First-principles data

Within r2SCAN, niobium nickel silicide (Nb2Ni3Si) [P2_1/m, monoclinic] is found to have a bulk elastic modulus of 220 GPa. Al2Ti3O2N4 [R-3m, rhombohedral] was studied in r2SCAN, where its bulk elastic modulus equals 122 GPa.